Calculated properties

compound; symmetry; case; method; density of states within about 0.2 eV of the Fermi level [states/eV per atom]; spin polarisation near the Fermi level [%]; largest spin moment on one atom [μB]; magnetocrystalline anisotropy (positive for an easy axis) [meV/atom]; magnetocrystalline anisotropy per volume (positive for an easy axis) [MJ/m³]; orbital moment of the most magnetic element [μB]
rhombohedral Sc₂Ru₃Co; R3̄m; +2% uniaxial strain along [0001]; DFT-PBEsol; 0.931; -22.13; 0.453; 0.024; 0.248; 0.054